Computed values

N substituting for O near the a-SiO2/a-InGaZnO4 interface, layer: amorphous SiO2, distance from interface 1: 0.3 Å, bonded atoms: 1 In + 1 Si + 1 Zn by HSE06 (remark: one site in one model; shallow levels aren't counted; includes a wider rearrangement of the stack; a more oxidized form may be more stable; its depth differs with its charge) => stable charge state at the a-InGaZnO4 VBM 5 e, most stable charge state when EF lies at the CBM of a-InGaZnO4 -1 e
Zn substituting for Al near the a-Al2O3/a-InGaZnO4 interface, site in the amorphous Al2O3 film, 2.0 Å off interface 2, CN = 4 (O) by TASK (remark: one site in one model; shallow levels aren't counted) => stable charge state at the a-InGaZnO4 VBM 0.00 e, most stable charge state when EF lies at the CBM of a-InGaZnO4 -1 e